Computed values

At the r2SCAN+rVV10 level, AlBN2 (Pm) (+1% uniaxial strain along [100]) shows an E_strain of 0.676 meV atom⁻¹ and a longitudinal stress in uniaxial tension (+) or compression (−) of 2.278 GPa. At the LDA level, Rh3Ag2Sb (P-3m1) shows a DOS within ~0.2 eV of EF of 0.912 states/eV per atom. According to GGA-PBEsol, InGa4P5 (I-4m2) has a ΔEf of -0.4 eV atom⁻¹. At the r²SCAN level, Cs2Na2CdP2 (R-3m) shows a ΔEf of -0.4 eV atom⁻¹. According to r²SCAN, CsTl2I3 (P-3m1) (on the lattice of CsK2I3) (remark: without LO-TO splitting) has a maximum zone-center phonon frequency (no LO-TO splitting) of 80 cm-1. At the mBEEF level, CaCdAl8O14 (C2) (remark: doubtful) shows a reciprocal of the direction-averaged inverse hole effective mass of 1.704 m_0. At the r2SCAN50+SOC level, CdHg3S3Se (R3m) shows a calculated electronic band gap of 2.4 eV. According to HSE, Sr4CdHgP2As2 (Pm) has a calculated electronic band gap of 0.7 eV.